## zinc blende SiC, iron dopant on a carbon site (Fe(C)), +3 charge state with 3 unpaired electrons, Fe displaced to an interstitial-like position next to a vacancy
PBEsol (partly with r2SCAN force constants) + T-matrix results
remark: not checked against measurements; the defect's scattering is probably a little low; a charged defect's resonance can depend on the cell's size; leaves out scattering by the defect's spin or reorientation; from a small supercell, whose images affect the defect strongly
lowest resonance frequency in phonon scattering from the phase shifts, including broad resonances: 4.1 THz